Zn2SSe (space group P3m1), -1.5% uniaxial strain along [11-20]
functional: DFT-PBEsol
m_e*: 0.13 mₑ